PBEsol run on Mo [Im-3m], Hf on Mo's site at the 1/2⟨111⟩ 71° mixed dislocation, Burgers vector 1/2⟨111⟩, line along ⟨111⟩, glide plane (110), one defect per 8.1 Å of line finished: nearest-neighbor distance of Hf at the dislocation core = 2.76 Å, Löwdin charge on Hf at the dislocation core = -0.07 e, distance r from the core center, most stable site = 2.3 Å, Voronoi excess volume of its most favourable core site before segregation = 12.4 %
PBEsol run on Al [Fm-3m], Hf on Al's site at the 1/2⟨110⟩ edge dislocation, Burgers vector 1/2⟨110⟩, line along ⟨112⟩, glide plane (111), one defect per 9.8 Å of line finished: nearest-neighbor distance of Hf at the dislocation core = 2.84 Å, Löwdin charge on Hf at the dislocation core = 0.07 e, distance r from the core center, most stable site = 3.6 Å, Voronoi excess volume of its most favourable core site before segregation = 5.2 %